{"compound": "hydroxylated (001) surface of anatase TiO₂ with 4.7 terminal OH groups per nm²", "system": "surface Ti atom (bonded to 6 O; 1.6 Å below the adsorbate-free surface's top heavy atom) beside reacted MeSO3H (split into CH3O3S (on Ti) and H (on O)), coverage 0.78 × 10¹⁴ cm⁻²", "method": "r2SCAN ΔSCF on r2SCAN+rVV10 geometries", "remark": "its lab check passed, but had no case like this; the real surface's full reconstruction is left out; its calibration, in a metal, may not carry over; other products may be lower; less sure for a transition metal in a compound", "Ti 2p3/2 binding energy (referenced to the vacuum level of the adsorbate-free surface, calibrated to one measured line) [eV]": 463.35}